Q: What does r²SCAN+rVV10 give for PdV5 [No. 65] (-1.5% axial strain in the [001] direction)?
A: The density of states within about 0.2 eV of the Fermi level is 0.831 states/eV per atom, the energy relative to the unstrained cell is 2.071 meV/atom and the uniaxial stress, positive in tension is -3.382 GPa.

Task: estimate the r2SCAN result for Cr3Si-type Nb3Sb ((110) biaxial strain, ε = +1.2%).
Answer: density of states within about 0.2 eV of the Fermi level 0.539 states/eV per atom, energy relative to the unstrained cell 4.864 meV/atom and mean in-plane stress, positive in tension 3.464 GPa

Q: What does BLYP give for Zr2In [I4/mmm]?
A: The density of states within about 0.2 eV of the Fermi level is 1.133 states/eV per atom and the mean Fermi velocity is 3.195 10⁵ m/s.

Task: estimate the r²SCAN+rVV10 result for SnInNi [No. 139] (fixed NiAuSn cell).
Answer: density of states within about 0.2 eV of the Fermi level 0.308 states/eV per atom

Task: estimate the r²SCAN+D3(BJ) result for CuCdSi [No. 216].
Answer: density of states within about 0.2 eV of the Fermi level 0.319 states/eV per atom and mean Fermi velocity 10.54 10⁵ m/s

Task: estimate the HSE06 result for AlB3N3Sb [R3m].
Answer: density of states within about 0.2 eV of the Fermi level 0.089 states/eV per atom

Task: estimate the BLYP result for RhMnF6 [No. 148] (remark: not the ground state).
Answer: density of states within about 0.2 eV of the Fermi level 0.620 states/eV per atom, spin polarisation near the Fermi level 100 % and largest spin moment on one atom 3.505 μB

Task: estimate the r²SCAN+SOC result for NbTaC [P21/m].
Answer: density of states within about 0.2 eV of the Fermi level 0.243 states/eV per atom

Task: estimate the LDA result for TiN [No. 189] (fixed TiO cell).
Answer: density of states within about 0.2 eV of the Fermi level 0.815 states/eV per atom

Task: estimate the revTPSS result for Ni2Y2Te [No. 187].
Answer: density of states within about 0.2 eV of the Fermi level 1.186 states/eV per atom

Q: What does HSE06 give for Cu3Al [No. 123]?
A: The density of states within about 0.2 eV of the Fermi level is 0.221 states/eV per atom and the mean Fermi velocity is 12.92 10⁵ m/s.

Task: estimate the r2SCAN result for In4Se3S2 [C2/m].
Answer: density of states within about 0.2 eV of the Fermi level 0.241 states/eV per atom

Q: What does LAK give for Sc2MgN [No. 194]?
A: The density of states within about 0.2 eV of the Fermi level is 0.890 states/eV per atom.

Q: What does PBEsol give for Sn2GePb5 [No. 35] ((001) biaxial strain, ε = +3%)?
A: The density of states within about 0.2 eV of the Fermi level is 0.240 states/eV per atom, the energy relative to the unstrained cell is 6.793 meV/atom and the mean in-plane stress, positive in tension is 0.997 GPa.

Task: estimate the HSE06+D3(BJ) result for ordered Ta3Te1.5S0.5 [No. 38] (-1% axial strain in the [010] direction).
Answer: density of states within about 0.2 eV of the Fermi level 0.469 states/eV per atom, energy relative to the unstrained cell 1.477 meV/atom and uniaxial stress, positive in tension -2.568 GPa

Task: estimate the PBEsol result for Al2GaLa2Ge [No. 187].
Answer: density of states within about 0.2 eV of the Fermi level 0.442 states/eV per atom, shear modulus (Hill average) 55.69 GPa, Young's modulus (Hill average) 133.7 GPa, elastic constant C11 162.7 GPa, elastic constant C12 46.77 GPa and elastic constant C13 42.61 GPa